Calculated properties

Formula	Space group	Case	Functional	Remark	Result
missing O atom with 2 H atoms added, near the boundary of amorphous Al2O3 on amorphous InGaZnO4	-	distance from interface 2 into the amorphous Al2O3: 2.0 Å	DFT-HSE06	one site in one model; the passivant doesn't stay bonded at the defect; its depth differs with its charge	integrated spin density in charge state +4 0.00 μB
free-standing (111) slab of monoclinic (P21/c) ZrO2 with 5 cation layers	-	per face and per 49 Å² cell: 1 O exchanged, each for 2 F	r²SCAN+rVV10	not checked against measurements	surface stress along the 7.33 Å cell edge (tensile positive) 3.93 N/m; in-plane surface stress normal to the 7.33 Å lattice vector (positive = tensile) 2.24 N/m; unsigned shear surface stress along the cell's 7.33 Å side 0.73 N/m
gas-phase reaction WF6(OH2) → WF6 + H2O	-	-	PBE0-D3(BJ)	this method missed its lab check; a ligand is only loosely held	DH_298 (bond dissociation enthalpy) 2.6 kJ mol⁻¹; entropy of reaction at 298 K and 1 bar 60 J/(mol K)
beta-gallium(III) oxide	-	zirconium on the gallium site, octahedrally coordinated Ga site, q = +1, defect density 1e20 cm⁻³, without phonon-carrier scattering	HSE06 (partly with r²SCAN force constants) + T-matrix and Boltzmann transport	the same calculation in r2SCAN missed its lab check on dopants that give free carriers; the defect's scattering is probably a little low	average phonon-defect relaxation rate 1/τ at 1.5 THz, force-constant change only 0.61 ns⁻¹; average phonon-defect relaxation rate 1/τ at 2 THz, force-constant change only 3.2 ns⁻¹; average phonon-defect relaxation rate 1/τ at 3 THz, force-constant change only 44 ns⁻¹; average phonon-defect relaxation rate 1/τ at 4 THz, force-constant change only 65 ns⁻¹; average phonon-defect relaxation rate 1/τ at 6 THz, force-constant change only 35 ns⁻¹
4H-silicon carbide	-	aluminum on the silicon site neighboring a native carbon interstitial, 4H polytype, charge 0, spin 1/2, on the quasi-cubic site of Si, about Cs symmetry, nucleus: C with 1 C at 1.28 Å, 2 Si at 1.80 to 1.98 Å and 1 Al at 2.17 Å, part of the defect and with the most spin, mean of 2 alike	r²SCAN on HSE06 geometries	-	spin density integrated over the atom's Voronoi cell 0.283 electrons
cubic Zr3Al	Pm-3m, cubic	zirconium vacancy defect	r²SCAN + transition-state theory with r²SCAN vibrations	this method missed its lab check on diffusion in compounds	lg D of the migrating defect, D in cm² s⁻¹, 300 °C -10.7
amorphous SiO2 with a surface OH density of 4.1 nm⁻²	-	O atom (in a molecule with no bond to the surface; bonded to C; accepting 2 H bonds from O) of intact adsorbed butanal, adsorbate coverage of 0.69 per nm²	PBEsol ΔSCF on r²SCAN+rVV10 geometries	its lab check passed, but had no case like this; one small patch, and a learned potential made the glass; the surface is metastable, as it has a lower form; at best metastable, as a reacted form is lower	O 1s core ionization energy (relative to the vacuum level of the surface with no adsorbate, calibrated using one experimental peak) 538.69 eV; O 1s CLS relative to the substrate component 0.53 eV
gas-phase protolysis IrCp(CO)2 + HCl → IrCl(CO)2 + CpH	-	-	transition-state theory with Eckart tunneling on ωB97M-V//ωB97X-D3(BJ)	this method missed its lab check on rates; a lower saddle may exist	log10 of the fraction of collisions leading to reaction at 100 °C (high-pressure limit) -23.4; log10 of the fraction of collisions leading to reaction at 200 °C (high-pressure limit) -19.4; log10 of the fraction of collisions leading to reaction at 300 °C (high-pressure limit) -16.8; log10 of the fraction of collisions leading to reaction at 400 °C (high-pressure limit) -14.9
*SiHF2 → *SiF2 + *H on t-WSi2(112) (tetragonal phase, Si-terminated)	-	-	rev-vdW-DF2	not checked against measurements	energy of reaction with all species adsorbed separately -0.26 eV
a free-standing (11-20) film of 5 cation layers cut from α (corundum, R-3c) Al2O3	-	indexed on a 4.8 × 4.8 × 13.0 Å cell, bare	r²SCAN+rVV10	not checked against measurements	mean bond distance from surface O to its 2 nearest-neighbor cations 1.72 Å; mean Bader charge of 2-coordinate oxygen at the surface -1.62 e; mean bond distance from surface O to its 3 nearest-neighbor cations 1.84 Å; mean Bader charge of 3-coordinate oxygen at the surface -1.65 e; mean bond distance from surface O to its 4 nearest-neighbor cations 1.96 Å; mean Bader charge of 4-coordinate oxygen at the surface -1.68 e
polar orthorhombic HfO2 (space group 29) with cation-site Sc at 6.25% and compensating O vacancies on 1.56% of the O sublattice	-	single-domain (111) epitaxial film at -2% in-plane biaxial strain, single Hf30Sc2O63 SQS, 1 ∥ long axis, 3 ∥ polarization defined relative to the fluorite phase	DFT-PBEsol	not checked against measurements	substrate-clamped piezoelectric constant d33,f in the out-of-plane direction -2.28 pm/V
freestanding anatase-phase (I41/amd) TiO2 nanosheet with (100) faces and 12 cation layers	-	clean surface	r²SCAN+rVV10	not checked against measurements	effective coordination number in cation layer 1, counted from the surface with the higher vacuum level 4.5; effective coordination number in cation layer 2, counted from the surface with the higher vacuum level 5.7; effective coordination number in cation layer 3, counted from the surface with the higher vacuum level 5.9; effective coordination number in cation layer 4, counted from the surface with the higher vacuum level 6.0; effective coordination number in cation layer 5, counted from the surface with the higher vacuum level 5.9; effective coordination number in cation layer 6, counted from the surface with the higher vacuum level 6.0
Si(111), with one Cl on each top Si atom	-	C atom (in C2H6In; bonded to 3 H and In; one of 2 alike) of reacted InMe3 (split into C2H6ClIn (with Cl from the slab, with no bond to the surface) and CH3 (on Si)), coverage 0.87 per nm²	r²SCAN+rVV10	other products may be lower	C–H bond length 1.09 Å; C–In bond length 2.14 Å; height along the surface normal, measured from the adsorbate-free slab's topmost heavy atom 2.9 Å
OH-terminated amorphous HfO2 (6.7 OH nm⁻²)	-	reaction O-[C4H12NSi]* + HfCpCl3 → O-Hf(C5H5)Cl2* + [C4H12NSi]Cl (HfCpCl3 = trichloro(cyclopentadienyl)hafnium) at a full inhibitor layer of bis(dimethylamino)dimethylsilane (bound by SiMe2(NMe2)2 + H* → SiC4H12N* + C2H7N; 1.7 per nm²), 1.19 nm² supercell, gas pressure 10 Pa	transition-state theory on optB88-vdW//r²SCAN+rVV10	not checked against measurements; an unconfirmed saddle; one patch of a glass that a learned potential made; with estimated vibrations	log k (base 10, k in s⁻¹) for the surface reaction from the adsorbed state at 250 °C -6.5
polar orthorhombic HfO2 (space group 29) with cation-site Pb at 6.25% and compensating O vacancies on 3.12% of the O sublattice	-	σ = 0, single SQS configuration, Hf30Pb2O62	DFT-PBEsol	-	εr^S (static, mean) 23.3; static dielectric constant along the long a axis at fixed strain 21.6; static dielectric constant along b at fixed strain 24.1; low-frequency dielectric constant along [001], the polar axis, at constant strain 24.1
amorphous phase of In-Ga-Zn-O with 1:1:2 cation stoichiometry	-	H atom (neighbours Ga at 1.63 Å (which has 3 O), Zn at 1.90 Å (3 O); nearest O at 2.79 and 2.88 Å; H at 2.27 Å) at an O vacancy holding two H (charge +1; as two H on metals; the missing O was bonded to 1 Ga and 2 Zn; nearest metals Ga at 1.9 Å, Zn at 2.0 Å, Zn at 2.2 Å, Zn at 3.2 Å and Ga at 3.3 Å)	DFT-r2SCAN	a learned potential made the glass; the structure isn't a minimum in HSE06; this form is never the stable one in HSE06	Fermi contact term of the ¹H hyperfine interaction 78.5 MHz; A_min(¹H) (hyperfine principal value of smallest magnitude) 75.4 MHz; ¹H hyperfine coupling tensor principal component (intermediate in magnitude) 77.8 MHz; largest-magnitude eigenvalue of the ¹H hyperfine matrix 82.2 MHz
low-density amorphous structure of InGaZnO4 at 5.53 grams per cubic centimetre	-	nearest metal to an H on metal at an O vacancy holding two H (charge 0)	HSE06 on r²SCAN geometries	such values missed their lab check, which had only other elements; a learned potential made the glass; some sites aren't minima in HSE06	site-averaged magnitude of C_Q for ¹¹⁵In (6 sites with In in that position) 406 MHz; min. absolute ¹¹⁵In QCC (C_Q, 6 In sites) 111 MHz; maximum magnitude of the ¹¹⁵In quadrupolar coupling constant C_Q over 6 In sites 641 MHz; 1σ width of the distribution of indium-115 quadrupolar coupling (C_Q) magnitudes over 6 In sites 217 MHz
hydrogen-covered GaN(0001)	-	reaction H(g) + H* → H2(g) (abstraction by a radical) at a surface Ga atom, θ(H) = 3/4, in-plane cell area 1.05 nm²	RPBE//r²SCAN+rVV10	not checked against measurements	E_rxn (separated products vs. separated reactants) -1.25 eV; E_rxn with the gaseous product still adsorbed, relative to the separated reactants -1.21 eV; energy cost of desorbing the gaseous product from the surface -0.04 eV
gaseous Mo(CO)2(NH3)⁻	-	doublet, anion of: amminedicarbonylmolybdenum	ωB97X-D3(BJ)	-	center-to-ligand Mo-C separation 1.863 Å; R_Mo–N 2.238 Å; carbon–molybdenum–carbon angle 83 deg; angle subtended at Mo by C and N 94 deg
one sulfur atom incorporated on the nickel sublattice of NiSi2 at 3.8 Å below the silicon-terminated (111) face	-	S shifts off the site during geometry optimization	rev-vdW-DF2	-	h_S above the clean-surface top atomic plane -2.91 Å; displacement Δr of S from its nominal lattice site 0.90 Å; d_min(S–Si) 2.21 Å; AIM atomic charge q_S -1.27 e; maximum displacement of the host atoms 0.73 Å
wurtzite AlN (0001) slab model (space group P63mc, 4 cation layers, no substrate)	-	2×2 surface unit cell, area 33 Å², 3 F⁻ added to the positively charged face and an equal number of H⁺ to the negatively charged face	r²SCAN+rVV10	not checked against measurements	mean bond length of F bound to 1 cation (at the polarization's positive face) 1.66 Å; mean Bader charge of F bound to 1 cation (at the polarization's positive face) -0.86 e; average M–F_2c bond length on the positive polar face 1.91 Å; average Bader charge of 2-fold coordinated F on the positive polar surface -0.89 e; average M–N_4c bond length on the positive polar face 1.89 Å; average Bader charge of 4-fold coordinated N on the positive polar surface -2.39 e
SiCl* on Si-precovered Mo(110), 14.3 Si nm⁻²	-	lateral cell area: 1.12 nm²	optB88-vdW//rev-vdW-DF2	the same calculation in rev-vdW-DF2 missed its lab check on clean surfaces; an adsorbed state may be short-lived	change in adsorption energy relative to the clean surface (positive = weaker binding) 1.32 eV
amorphous In-Zn oxide (In:Zn = 2:1)	-	In atom (bonded to 5 O; to 6 O without the defect; 3.90 Å from the defect) at interstitial H (charge -1; as H on metal; nearest metals In at 1.8 Å, In at 1.9 Å, Zn at 2.9 Å, In at 3.0 Å and Zn at 3.4 Å)	HSE06 on r²SCAN geometries	such values missed their lab check, which had only other elements; a learned potential made the glass; usually not the lowest form at this charge	C_Q(¹¹⁵In) 317 MHz
cubic RuAl (ruthenium aluminide)	Pm-3m, cubic	C bound to the Al vacancy, C coordination: 4 Ru + 1 Al	DFT-r2SCAN	-	QTAIM atomic charge q(C) -0.92 e; V_Bader(C) 9.5 Å3